Computed values

Crystal & Space group & Case & Method & Remark & Result \\
\hline
Ni$_3$Ag$_3$Sn$_2$ & #25 & +1% biaxial strain in the (010) plane & DFT (PBEsol) & - & density of states within about 0.2 eV of the Fermi level 0.612 states/eV per atom; energy relative to the unstrained cell 1.508 meV/atom; mean in-plane stress, positive in tension 1.618 GPa \\
Pb$_4$C$_3$Ge & #38 & -3% biaxial strain in the (010) plane, other dimensions held & DFT (PBEsol) & - & density of states within about 0.2 eV of the Fermi level 0.178 states/eV per atom; energy relative to the unstrained cell 21.99 meV/atom; mean in-plane stress, positive in tension -5.643 GPa \\
Ta & #229 & - & DFT (PBEsol) & - & density of states within about 0.2 eV of the Fermi level 1.302 states/eV per atom; mean Fermi velocity 6.134 10⁵ m/s; energy relative to the P42/mnm structure -12.70 meV/atom \\
SiC & #156 & - & DFT-LDA & - & density of states within about 0.2 eV of the Fermi level 0.195 states/eV per atom \\
MnCoPd$_3$Pt$_3$ & #115 & - & DFT (PBEsol) & - & density of states within about 0.2 eV of the Fermi level 1.223 states/eV per atom; spin polarisation near the Fermi level -31.63 %; largest spin moment on one atom 3.671 μB \\
WMoIrPt & #25 & -2% uniaxial strain along [001] & SCAN & - & density of states within about 0.2 eV of the Fermi level 0.427 states/eV per atom; mean Fermi velocity 6.077 10⁵ m/s; uniaxial stress, positive in tension -12.10 GPa \\
SrSnCSe & #160 & at 2 GPa & DFT (PBEsol) & doubtful & density of states within about 0.2 eV of the Fermi level 0.324 states/eV per atom \\
TiC & #186 & - & MS2 & doubtful & density of states within about 0.2 eV of the Fermi level 0.112 states/eV per atom \\
Sr$_2$NbSnO$_6$ & #83 & - & PW91 & - & density of states within about 0.2 eV of the Fermi level 0.329 states/eV per atom \\
Y$_2$PICl$_2$ & #47 & - & rSCAN & - & density of states within about 0.2 eV of the Fermi level 0.195 states/eV per atom \\
PbCdS2 & P4/mmm & at 3 GPa & DFT (PBE) & - & density of states within about 0.2 eV of the Fermi level 0.138 states/eV per atom \\
LuNbO$_2$ & #166 & - & DFT (PBEsol) & - & density of states within about 0.2 eV of the Fermi level 0.398 states/eV per atom; mean Fermi velocity 6.122 10⁵ m/s \\
CoNi2Al3 & P4/mmm & +2.25% shear strain between [100] and [001] & r²SCAN+rVV10 & - & density of states within about 0.2 eV of the Fermi level 0.440 states/eV per atom \\
VTi$_2$C$_2$N & #164 & on the lattice of HfTi2C2N & DFT (PBEsol) & - & density of states within about 0.2 eV of the Fermi level 0.336 states/eV per atom; Drude plasma energy (mean over directions) 3.785 eV; Drude plasma energy (in the basal plane) 4.152 eV; Drude plasma energy (along c) 2.919 eV; resistivity times mean free path, ρλ (mean over directions) 16.16 10⁻¹⁶ Ω m²; resistivity times mean free path, ρλ (in the basal plane) 13.66 10⁻¹⁶ Ω m² \\
PtNi$_3$GeSi$_3$ & #6 & +2% uniaxial strain along [100] & revTPSS & - & density of states within about 0.2 eV of the Fermi level 0.301 states/eV per atom \\
Fe2Pt2Cu3 & I4/mmm & - & DFT (PBEsol) & - & density of states within about 0.2 eV of the Fermi level 0.556 states/eV per atom; spin polarisation near the Fermi level -38.57 %; largest spin moment on one atom 2.866 μB \\
Sr$_2$Fe$_2$OS$_2$F$_2$ & #139 & no spin & DFT (PBEsol) & - & density of states within about 0.2 eV of the Fermi level 1.103 states/eV per atom \\
MnFeCoNi & #10 & -2.25% biaxial strain in the (001) plane & DFT-LDA & - & density of states within about 0.2 eV of the Fermi level 1.459 states/eV per atom; mean Fermi velocity 2.270 10⁵ m/s; spin polarisation near the Fermi level 10.56 %; largest spin moment on one atom 2.134 μB \\
SeMoO6 & P4/mmm & at 2.5 GPa & r2SCAN meta-GGA & - & density of states within about 0.2 eV of the Fermi level 0.308 states/eV per atom \\
Na$_2$TaBiO$_6$ & #123 & +2% uniaxial strain along [100] & DFT (PBE) & doubtful & density of states within about 0.2 eV of the Fermi level 0.165 states/eV per atom \\
L12 Ni3Pt & Pm-3m & - & r2SCAN meta-GGA & - & density of states within about 0.2 eV of the Fermi level 1.230 states/eV per atom; mean Fermi velocity 2.973 10⁵ m/s; spin polarisation near the Fermi level -75.58 %; largest spin moment on one atom 0.855 μB \\
IrPdGe$_2$ & #26 & - & DFT (PBEsol) & - & density of states within about 0.2 eV of the Fermi level 0.186 states/eV per atom \\
Zr$_2$VCN$_2$ & #164 & - & SCAN & doubtful & density of states within about 0.2 eV of the Fermi level 0.434 states/eV per atom \\
Cu2NiSn & Pmmn & +4.5% biaxial strain in the (001) plane, other dimensions held & DFT (PBE) & - & density of states within about 0.2 eV of the Fermi level 0.505 states/eV per atom; energy relative to the unstrained cell 42.73 meV/atom; mean in-plane stress, positive in tension 9.335 GPa \\
Mn$_3$Fe$_3$GaGe & #99 & +2.25% biaxial strain in the (001) plane, other dimensions held & DFT (PBEsol) & - & density of states within about 0.2 eV of the Fermi level 0.861 states/eV per atom; spin polarisation near the Fermi level 14.14 %; largest spin moment on one atom 2.211 μB \\
ZrTiN$_2$ & #164 & on the lattice of ZrMoN2 & DFT (PBEsol) & - & density of states within about 0.2 eV of the Fermi level 0.525 states/eV per atom; mean Fermi velocity 3.844 10⁵ m/s \\
Mg$_2$AgCd & #225 & -1% uniaxial strain along [111] & DFT (PBEsol) & - & density of states within about 0.2 eV of the Fermi level 0.274 states/eV per atom; mean Fermi velocity 12.58 10⁵ m/s; energy relative to the unstrained cell 0.779 meV/atom; uniaxial stress, positive in tension -1.242 GPa \\
Fe$_3$CoNi$_2$ & #47 & - & DFT (PBE) & - & density of states within about 0.2 eV of the Fermi level 0.883 states/eV per atom; spin polarisation near the Fermi level -58.40 %; largest spin moment on one atom 2.651 μB \\
Ti & Im-3m & - & r2SCAN meta-GGA & - & density of states within about 0.2 eV of the Fermi level 2.226 states/eV per atom; mean Fermi velocity 3.007 10⁵ m/s \\
fluorite-type YH$_2$ & - & - & r2SCAN meta-GGA & - & density of states within about 0.2 eV of the Fermi level 0.214 states/eV per atom; mean Fermi velocity 6.754 10⁵ m/s \\
Pt$_4$GeSi & #12 & at 3 GPa & r2SCAN meta-GGA & - & density of states within about 0.2 eV of the Fermi level 0.234 states/eV per atom \\
HfTi$_3$Si$_2$Ge$_2$ & #6 & - & PW91 & - & density of states within about 0.2 eV of the Fermi level 0.306 states/eV per atom \\